Simulation summary

## 4H-silicon carbide (P63mc), Au substituting for Si (Au_{Si}), Si_h site, net magnetic moment 3 μB when the charge is 0 and 2 μB when it is -1
HISS results
remark: this method missed its lab check
transition level above valence band (0/-1): 1.84 eV
transition level below conduction band (0/-1): 1.84 eV